First-principles data

| Crystal | Space group | Method | Theoretical band gap E_g [eV] |
|---|---|---|---|
| YAl3Se6 | P1 | r2SCAN+rVV10 | 1.23 |
| (CH3Cl)2(Cl2) | #2 | HSE | 4.33 |
| Sc3B | Pnma | r²SCAN | 0.00 |
| F3TlV | #186 | r²SCAN | 1.48 |